DFT results

| Crystal | Symmetry | Method | Result |
|---|---|---|---|
| Ag2Br8Ta | P2/m, no. 10 | r2SCAN+rVV10 | energy of formation -0.69 eV/atom |
| Ti2VPtC | P4/mmm | r²SCAN | interband ε2 (0.5 eV) 28; interband ε2 (0.75 eV) 28; interband ε2 (1 eV) 29; interband ε2 (1.25 eV) 22; interband ε2 (1.5 eV) 23; interband ε2 (2 eV) 23 |
| ClEuO4S | P21/c, no. 14 | r²SCAN | nearest neighbours (S–O) 1.46 Å; nearest neighbours (Eu–O) 2.31 Å; nearest neighbours (Eu–Cl) 2.82 Å |
| Ca3ZnMnO6 | R-3c | r2SCAN+U | quadrupole coupling size (Zn) 12.4 MHz; highest NQR line (Zn) 3.72 MHz; field gradient Vzz (Mn) -0.045 ×10²¹ V/m²; field gradient's asymmetry (Mn) 0.00; quadrupole coupling size (Mn) 0.359 MHz; highest NQR line (Mn) 0.108 MHz |